DFT results

Calculations on ordered NiGa0.5Al0.5 [P4/mmm, #123] with PBEsol yield a net magnetic moment of 0.00 μB/atom.
With r²SCAN, we obtain for orthorhombic copper(II) telluride a net magnetic moment of 0.00 μB/atom.